DFT results

1. ZrPd4AuZn2 in R-3m, at 2.5 GPa: PBEsol density of states N(E) averaged over approximately E_F ± 0.2 eV 0.555 states/eV per atom
2. GaCrS₂Cl₂, atomically thin sheet: HSE06 calculated E_gap 1.6 eV
3. Ca2BiTaO6 in I4/m: r2SCAN (remark: doubtful: it includes the strain energy of another functional's geometry) E_f -2.6 eV per atom
4. MnKSe₂ in C2/c: PBEsol net spin moment 0.0 μB per atom